Calculated properties

1. Sc,V-codoped polar orthorhombic HfO2 (Pca2₁) with 3.12% Sc and 3.12% V on the cation sites, stress-free, one quasi-random Hf30ScVO64 cell: r2SCAN+rVV10 average Born effective charge of Sc 4.06 e, average Born effective charge of Hf 5.23 e, average Born effective charge of V 5.69 e, average Born effective charge of O -2.60 e
2. gaseous HfI(NMe2), name: (dimethylamido)iodohafnium: binary-encounter-Bethe (BEB) theory on Hartree-Fock orbitals with an ωB97M-V threshold (remark: not checked against measurements) Maxwellian electron-impact ionization rate coefficient at T_e = 2 eV 1.9e-15 m³/s, Maxwellian electron-impact ionization rate coefficient at T_e = 3 eV 9.6e-15 m³/s
3. TiSi2 [Cmcm], dissolved Cr, rich limits set by the pure elements or spontaneous vacancies, ignoring other compounds: DFT-r2SCAN (remark: not checked against measurements) equilibrium interstitial diffusion activation energy Q in the Ti-rich limit, measured from its lowest-energy site 5.01 eV, equilibrium interstitial diffusion activation energy Q in the Si-rich limit, measured from its lowest-energy site 4.76 eV
4. gaseous Ga(SiH3), name: (silyl)gallium: binary-encounter-Bethe (BEB) theory on Hartree-Fock orbitals with an ωB97M-V threshold (remark: this method missed its lab check) maximum total electron ionization cross section σ_max 8.66 Å²
5. gas-phase ligand-exchange reaction WF6 + In(CH3)3 → W(CH3)F5 + In(CH3)2F: PBE0-D3(BJ)//ωB97X-D3(BJ) (remark: not checked against measurements) 298 K reaction enthalpy 52.4 kJ/mol
6. wurtzite-phase Zn0.67Mg0.33O in which sulfur occupies 8.33% of the anion positions, stress-free, one quasi-random Zn32Mg16O44S4 cell: DFT (LDA) (remark: not checked against measurements) lattice parameter a 3.247 Å, cell length c 5.200 Å
7. pristine monoclinic HfO2(-111), O atom (in C3H5O2; bonded to C, and to Hf of the surface; one of 2 alike) of reacted EtCOOH (split into C3H5O2 (on Hf) and H (on O)), coverage 0.76 per nm²: r2SCAN+rVV10 (remark: other products may be lower) internuclear distance of the oxygen-carbon bond 1.26 Å, oxygen–hafnium bond distance to the surface 2.16 Å, height h above the top non-H atom of the adsorbate-free slab 0.9 Å
8. Ru(cyclo[CH2CHCHCHCHCH]) adsorbed on Ru(10-15) precovered with 13.3 O per nm², 1.35 nm² cell: RPBE//rev-vdW-DF2 (remark: the same calculation in rev-vdW-DF2 missed its lab check on clean surfaces; the search may have missed a lower arrangement of the layer) E_form (ref. Ru(s), CH4(g), H2(g)) 7.92 eV
9. the gas-phase ligand exchange GeH4 + AlI3 → GeH3I + AlHI2: transition-state theory with Eckart tunneling on ωB97M-V//ωB97X-D3(BJ) (remark: not checked against measurements) log10 of the high-pressure-limit rate constant (cm³ molecule⁻¹ s⁻¹) at 100 °C -25.6, log10 of the high-pressure-limit rate constant (cm³ molecule⁻¹ s⁻¹) at 200 °C -23.0, log10 of the high-pressure-limit rate constant (cm³ molecule⁻¹ s⁻¹) at 300 °C -21.2, log10 of the high-pressure-limit rate constant (cm³ molecule⁻¹ s⁻¹) at 400 °C -20.0
10. bare rutile TiO2(110), ordered monolayer of the alcohol C12H26O (R-OH → RO* + H*, R = dodecyl, H* on a surface anion), 5.23 molecules per nm², 2 per cell: r2SCAN+rVV10 on rev-vdW-DF2 geometries (remark: not checked against measurements; sensitive to the slab's thickness; not every molecule is bonded to the surface; protons moved, so the layer isn't quite the equation's product) reaction energy per molecule relative to the uncoated surface and gas-phase molecules (negative = favorable) -1.94 eV
11. amorphous mixed oxide of indium, gallium and zinc in the atomic proportions 2:1:2, O atom (bonded to 2 In and 2 Zn; 3.34 Å from the defect) at an O vacancy (charge +2; the missing O was bonded to 1 In and 3 Zn; nearest metals Zn at 1.9 Å, Zn at 2.4 Å, Zn at 2.4 Å, In at 2.6 Å and Zn at 3.1 Å): LAK on r2SCAN geometries (remark: such values missed their lab check; a learned potential made the glass) C_Q(¹⁷O) 2.80 MHz
12. amorphous AlOF, ligand transfer F* + Zn(CH3)2 → CH3* + ZnF(CH3), which hands CH3 to a top Al atom (originally bonded to 4 F and 2 O), 1.39 nm² cell: r2SCAN+rVV10 (remark: one site of one small amorphous model; the starting site has a lower form) length of the C–Al bond formed in the reaction, in the product geometry 1.93 Å
13. Si0.5Ge0.5(100)-(2×1), with one H on each dimer atom, recoil ejection of GeH from the surface, kick along the outward normal to the group GeH as a whole, which has 3 Ge-Si bonds to the surface and whose Ge lies 1.49 Å below the highest atom, 1.22 nm² cell at 0 K, one trajectory after a recoil of 9.832 eV: r2SCAN molecular dynamics maximum restoring force on GeH 4.39 eV/Å, GeH displacement along the outward normal at peak force 1.20 Å, angle between the GeH velocity and the surface normal at the moment of escape 54 deg, in-plane COM kinetic energy of the outgoing GeH as it escapes the surface 0.81 eV, kinetic part of the GeH rovibrational energy at escape 0.47 eV, slab KE as the GeH fragment clears the surface 0.93 eV
14. hydroxylated monoclinic ZrO2 (-111) facet with 4.5 μ-OH groups per nm², C atom (bonded to 2 H, O and C; one of 4 alike) of intact adsorbed Si(OEt)4, coverage 0.75 per nm²: HSE06 ΔSCF on r2SCAN+rVV10 geometries (remark: its lab check passed, but had no case like this; a bond of the surface opens) C 1s core-level binding energy (CLBE, from the surface's pre-adsorption vacuum level, aligned to one measured peak) 291.48 eV
15. ferroelectric Pca2_1 ZrO2(111) film sandwiched between Ru(0001) electrodes under short-circuit conditions, 6 cation planes thick, hcp Ru strained to fit the film, abrupt single-domain model, polarization counted from cubic fluorite, with 1/2 O added and 1/2 H added for each outermost cation at its top interface, polarized toward the top interface, at the interface that the polarization points away from: r2SCAN+rVV10 (remark: not checked against measurements) d(outermost film cations–first electrode plane) 2.90 Å, corrugation of the electrode plane nearest the film 0.15 Å, areal Bader charge density of the nearer half of the electrode 1.53 e/nm², avg. Bader charge, outermost film O -1.24 e, maximum O–cation rumpling at the film's termination (positive for O outward) 1.00 Å
16. otherwise H-covered Si(110), band of the bend of SiH bonded to Ge and two Si (2 modes per cell) beside the reacting site before the step Si2H6(g) → Si2H5* + H* (at two bonded surface atoms (bare Ge and bare Ge)), 1.3 nm² cell: r2SCAN+rVV10 (remark: not checked against measurements) IR intensity per cell with the field normal to the surface 1.3 km/mol
17. attack by H2O2, with retention of its O–O bond, that ruptures the Ti–O bond of a Ti(OH)3-OTi(OH)3 cluster representing TiO2 in aqueous medium, 3 further explicit waters, etchant at 1 mol/L, a path on which the metal first binds the new group: PBE0-D3(BJ)/SMD//B3LYP-D4 (remark: this method missed its lab check; includes the metal's uptake of water; the metal may hold too few waters; forms with a further bridge, which can be much lower, were left out) free energy of the Ti–O bond-breaking transition state TS4 relative to the isolated reactants at 25 °C 28.6 kJ/mol
18. Al vacancy near the pseudomorphic Al0.25Ga0.75N/GaN(0001) interface, 6.1 Å into the Al0.25Ga0.75N from interface 2, the N face, (000-1), of GaN against Al0.25Ga0.75N, at a site bonded to 4 N: DFT-HSE06 (remark: one site in one model; a broken-symmetry spin state) total spin magnetisation in charge state +1 0.00 Bohr magnetons, shortest N-N distance across the vacancy in charge state +1 3.54 Å, maximum on-site spin moment from Hirshfeld partitioning, on N, charge state +1 0.76 Bohr magnetons
19. RuCl4* dissociation into RuCl3* and Cl* on Al-terminated RuAl(100) with 16.7 preadsorbed H atoms per nm², in-plane cell area 1.07 nm²: rev-vdW-DF2 (remark: this method missed its lab check on clean surfaces' barriers; the layer rearranges into a higher form than its reference, and a lower one may exist; any barrier to entering the layer is left out) transition-state level on the energy profile, with the gas-phase reactant as zero -6.36 eV
20. gas-phase conversion of Ta(OH)3I2 to Ta(OH)4I via protonolysis by H2O with release of HI: r2SCAN-D4//ωB97X-D3(BJ) (remark: the same calculation in ωB97M-V missed its lab check on activation energies) ΔH_TS (298 K, singlet, step 2 of 2, vs. separated reactants) -34.6 kJ/mol
21. wurtzite GaN, (Mn_Ga + V_N) complex, charge 0, spin 5/2, about Cs symmetry, nucleus: Ga with 4 N at 1.92 to 1.97 Å, 3.25 Å from the atom with the most spin, mean of 2 alike: PBEsol on HSE06 geometries (remark: the isotropic part lacks core polarization) Fermi contact term for ⁶⁹Ga 10.6 MHz, anisotropic part (A∥ − a_iso)/2 of the ⁶⁹Ga hyperfine interaction 0.78 MHz
22. cubic diamond (C), Pt_C center, charge -2, spin 1, about C3v symmetry, nucleus: C with 4 C at 1.54 to 1.57 Å, 2.91 Å from the atom with the most spin, mean of 6 alike: DFT-HSE06 (remark: the ground state is unsure) smallest-magnitude principal component of the carbon-13 HFC tensor 7.96 MHz, ¹³C hyperfine tensor eigenvalue with the second-largest absolute value 8.41 MHz, largest-magnitude principal component of the carbon-13 HFC tensor 9.94 MHz, core-polarization contribution to the ¹³C isotropic hyperfine coupling constant -0.35 MHz
23. zinc blende BN, (S_N + Si_B) complex, charge 0, atom: S with 3 B at 1.78 to 1.79 Å and 1 Si at 2.12 Å, part of the defect: PBEsol ΔSCF on r2SCAN geometries (remark: such values missed their lab check, which had only other elements) S 2p core-level shift with respect to S_N in the +1 charge state -1.27 eV
24. bixbyite-structure In2O3(111) fluorinated to 3.4 F per nm², ligand transfer F* + AlCl(CH3)2 → Cl* + AlF(CH3)2, which hands Cl to a top In atom (originally bonded to 3 O and 3 F), 1.78 nm² cell: r2SCAN+rVV10 (remark: this method missed its lab check on barriers; a higher saddle may lie on the way; a lower path may exist; the saddle may be that of another motion) transition state energy with respect to the separated reactants -1.05 eV, reverse activation energy from the adsorbed products 1.83 eV
25. amorphous mixed oxide of indium, gallium and zinc in the atomic proportions 4:1:1, Zn atom (bonded to 4 O; 3.83 Å from the defect) at an O vacancy (charge 0; the missing O was bonded to 4 In; nearest metals In at 1.6 Å, In at 1.9 Å, In at 2.0 Å, In at 2.7 Å and In at 3.6 Å): DFT-r2SCAN (remark: such values missed their lab check; a learned potential made the glass) C_Q (e²qQ/h) of ⁶⁷Zn -15.5 MHz, quadrupole asymmetry parameter η 0.17
26. Au/Re(0001) (single adatom, B step, triangular microfacet): RPBE (remark: the same calculation in r2SCAN+rVV10 missed its lab check on barriers) hop barrier on the terrace at the top of the step 0.146 eV, hopping activation energy along the base of the step 0.426 eV, step-descent barrier by hopping, from the upper step edge 0.144 eV, Ehrlich–Schwöbel barrier via hopping (saddle-point energy at the step minus that on the terrace) -0.083 eV
27. carbon interstitial near the heterointerface of an amorphous HfO2 film on amorphous InGaZn4O7, 1.1 Å into the amorphous InGaZn4O7 from interface 2, bonded to 3 O at charge +4, bonded to 1 In + 2 O at charge 0: TASK (remark: one site in one model; includes a wider rearrangement of the stack; the defect moves or rebonds away from this site; not converged with the cell's size; its depth differs with its charge; the same calculation in HSE06 missed its lab check) U_eff (q = +2) 2.48 eV, U_eff (q = +1) -2.03 eV
28. CH3C(CH)OH adsorbed on Al/Cu-terminated η2-CuAl (001) (b < c < a axis convention): rev-vdW-DF2 (remark: this method missed its lab check; some starts fell apart, so it may be short-lived) formation energy relative to CH4(g), H2O(g) and H2(g) 2.41 eV
29. α-Al2O3, (C_O + N_O) complex, in its lowest form at each charge: DFT-HSE06 (remark: the supercell may bias an open shell's anisotropy; not checked against measurements) algebraically smallest eigenvalue of P_ij, the elastic dipole tensor, in the 0 charge state (positive if the crystal expands) 0.3 eV, intermediate eigenvalue of the elastic dipole tensor in charge state 0 (positive for lattice expansion) 11.6 eV, maximum eigenvalue of the elastic dipole tensor P_ij for q = 0 (positive = expansive) 20.2 eV
30. gas-phase dissociative ionization e⁻ + YH(tBu)2 → Y(tBu)2⁺ (rearranged) + H + 2 e⁻: B2GP-PLYP-D3(BJ)//ωB97X-D3(BJ) (remark: not checked against measurements) thermochemical threshold at 0 K 7.85 eV
31. initially unpassivated, dimerized germanium (100) in the buckled p(2×2) structure, after adsorbing 4.7 iodine atoms per nm², 1.28 nm² cell: r2SCAN+rVV10 (remark: from a provisional projection) avg. ICOHP (Ge–Ge back bonds, intact), before modification, surface Ge binding 1 added I -4.86 eV, avg. ICOHP (Ge–Ge back bonds, intact), after modification, surface Ge bound to 1 added I -4.89 eV
32. bare Rh(111), band of the in-plane vibration of H bonded to three Rh (8 modes per cell) at the reacting site after the step SiH3* → SiH2* + H* (earlier: SiH4 dissociates at its bond to H), 1.0 nm² cell: r2SCAN+rVV10 (remark: not checked against measurements; two H had left the Si atom beforehand, which the equation doesn't show; the product may have lower forms) IR intensity per cell with the field normal to the surface 0.6 km/mol